{"compound": "cubic Zr-Ru-Mn-Al compound ZrRuMnAl", "space_group": "F-43m", "system": "uniaxial strain ∥ [001]: -1.6%", "method": "GGA-PBEsol", "volume [Å³/atom]": 15}
{"compound": "orthorhombic CrFCl2", "space_group": "Immm", "method": "vdW-DF-C09", "remark": "without LO-TO splitting", "highest zone-center phonon frequency [cm-1]": 546}